{"compound": "LiBeSnPN4", "space_group": "Pc", "method": "r²SCAN", "density [g/cm³]": 4.56, "energy above competing phases [meV/atom]": 14, "cohesive energy [eV/atom]": 4.63}
{"compound": "La₂NiN", "space_group": "Cmcm, no. 63", "method": "r²SCAN", "density [g/cm³]": 7.11, "energy above competing phases [meV/atom]": 6, "cohesive energy [eV/atom]": 5.21, "states at Fermi level [per eV per atom]": 0.50}
{"compound": "Ni₃Pt₈Cu", "space_group": "P3̄m1, no. 164", "method": "r²SCAN", "density [g/cm³]": 17.61, "energy above competing phases [meV/atom]": 9, "cohesive energy [eV/atom]": 5.41, "states at Fermi level [per eV per atom]": 0.48}
{"compound": "Ba₂Gd₂W₆Si₆C₃I", "space_group": "P4/mmm, no. 123", "method": "r²SCAN", "density [g/cm³]": 8.69, "energy above competing phases [meV/atom]": 74, "cohesive energy [eV/atom]": 6.06, "states at Fermi level [per eV per atom]": 0.36}
{"compound": "Na3PtAu2Sn3", "space_group": "P-62m", "method": "r²SCAN", "density [g/cm³]": 8.52, "energy above competing phases [meV/atom]": -7, "cohesive energy [eV/atom]": 3.26, "states at Fermi level [per eV per atom]": 0.32}
{"compound": "SrBe₄O₅", "space_group": "Cmm2, no. 35", "method": "r²SCAN", "density [g/cm³]": 3.20, "energy above competing phases [meV/atom]": 74, "cohesive energy [eV/atom]": 6.03}
{"compound": "Mn₃Ta₈S₁₆", "space_group": "Pmna, no. 53", "method": "r2SCAN+rVV10", "density [g/cm³]": 7.31, "energy above competing phases [meV/atom]": 0, "cohesive energy [eV/atom]": 5.97, "states at Fermi level [per eV per atom]": 0.21}
{"compound": "K₂TlIn₉Ga₆O₂₄", "space_group": "C2/m, no. 12", "method": "r²SCAN", "density [g/cm³]": 6.72, "energy above competing phases [meV/atom]": 25, "cohesive energy [eV/atom]": 4.51}
{"compound": "Mn₂TiGe", "space_group": "Fm3̄m, no. 225", "method": "r²SCAN", "density [g/cm³]": 6.83, "energy above competing phases [meV/atom]": 160, "cohesive energy [eV/atom]": 4.03, "states at Fermi level [per eV per atom]": 0.56}
{"compound": "monoclinic germanium arsenide", "method": "rev-vdW-DF2", "density [g/cm³]": 5.17, "energy above competing phases [meV/atom]": -9, "experiment": "density = 5.37 g/cm³ (SiAs type, directly measured density)"}
{"compound": "Cu₂HgSnSe₂S₂", "space_group": "C2, no. 5", "method": "r2SCAN+rVV10", "density [g/cm³]": 6.14, "energy above competing phases [meV/atom]": 25, "cohesive energy [eV/atom]": 3.36, "states at Fermi level [per eV per atom]": 0.00}
{"compound": "MgHf(BO3)2", "space_group": "R-3", "method": "r²SCAN", "density [g/cm³]": 5.43, "energy above competing phases [meV/atom]": 5, "cohesive energy [eV/atom]": 6.82}